DFT results

Within HSE06 hybrid DFT, tetragonal KInSnCl4 in I4mm, no. 107 is found to have a theoretical minimum direct band gap of 2.14 eV, a theoretical SOC-corrected band gap of 1.95 eV and a theoretical lowest direct energy gap with spin–orbit effects of 1.95 eV. monoclinic Na5SbO5 in C2/c, no. 15 was studied in r2SCAN meta-GGA, where its theoretical minimum direct band gap equals 2.30 eV and its theoretical SOC-corrected band gap equals 2.30 eV. rhombohedral MnReF6 in R-3, no. 148 was studied in HSE06 hybrid DFT, where its theoretical minimum direct band gap equals 4.82 eV. Within HSE06 hybrid DFT, TlHIBr in R3m is found to have a theoretical minimum direct band gap of 4.13 eV, a theoretical SOC-corrected band gap of 3.49 eV and a theoretical lowest direct energy gap with spin–orbit effects of 3.73 eV.